Computed values

compound	system	functional	shortest center-to-ligand Mo-C distance [Å]	max. central atom-ligand distance d(Mo-C) [Å]	molybdenum–oxygen distance (centre to ligand) [Å]	smallest ∠(C–Mo–C) [deg]	largest angle subtended at Mo by two C atoms [deg]	narrowest C–Mo–O angle [deg]
gaseous Mo(CO)5(OH2)⁺	doublet, cation of: aquapentacarbonylmolybdenum	ωB97X-D3(BJ)	2.051	2.103	2.227	85	179	91